Computed values

Nb4 Ru6 Ta3 (space group R-3m, No. 166) by PET-OMat-S (machine-learned potential) => bulk modulus B_0 223 GPa
H2 O6 P2 Zr1 (space group P-3m1, No. 164) by rev-vdW-DF2 => bulk modulus B_0 40 GPa
In1 Pd3 Y2 (space group P4/mmm, No. 123) by PBEsol => bulk modulus B_0 109 GPa
Ru1 Si2 Zr6 (space group P-62m, No. 189), same cell size and shape as Zr6RuGa2 by PBEsol => bulk modulus B_0 118 GPa
Nb1 Ru1 Si1 (space group P-62m, No. 189) by PET-MAD-S 1.6 (machine-learned potential) => bulk modulus B_0 212 GPa
Cd1 Se1 Te2 Zn2 (space group P3m1, No. 156) by PBEsol => bulk modulus B_0 49 GPa
Mg1 Mn3 Se2 Te2 (space group P3m1, No. 156) by PET-OMat-S (machine-learned potential) => bulk modulus B_0 42 GPa
Pb1 Se2 Sn2 Te1 (space group P3m1, No. 156) by PET-OMAD-S (machine-learned potential) => bulk modulus B_0 47 GPa
zinc metagermanate (space group R32, No. 155), same cell size and shape as NiGeO3 by rigid-ion Morse (force field) => bulk modulus B_0 194 GPa
Ga3 Nb2 Ti1 (space group Cmmm, No. 65), same cell size and shape as TiV2Ga3 by MACE-MPA-0 (machine-learned potential) => bulk modulus B_0 241 GPa
Cd2 O8 Sn3 (space group C2/m, No. 12) by SevenNet-l3i5 (machine-learned potential) => bulk modulus B_0 100 GPa
Cd3MgS3Se (space group Amm2) by MACE-MPA-0+D3(BJ) (machine-learned potential) => bulk modulus B_0 54 GPa
Ge1 Ni5 (space group C2/m, No. 12) by PET-OMat-S (machine-learned potential) => bulk modulus B_0 189 GPa
Bi1 H2 Lu1 O2 S2 (space group Pm, No. 6) by MACE-MPA-0 (machine-learned potential) => bulk modulus B_0 48 GPa
Ag2 Au5 Ni1 (space group I4/mmm, No. 139) by SevenNet-0 (machine-learned potential) => bulk modulus B_0 123 GPa
Ag4 Np1 O5 (space group I4/m, No. 87) by r2SCAN => bulk modulus B_0 87 GPa